formula & system & method & remark & mean internuclear distance r of the bonds taking part in the stretch [Å] & interatomic force constant along the bond axis, from the Cartesian Hessian [eV/Å²] \\
\hline
amorphous SiO$_{2}$ with 4.1 OH/nm² & band of the O-H stretch of OH bonded to Si (2 modes per cell) at the reacting site before the step O-H* + SiMe3(OEt) → O-SiMe2(OEt)* + CH4, cell area 1.5 nm² & r²SCAN+rVV10 & one small patch, and a learned potential made the glass & 0.959 & 50.8 \\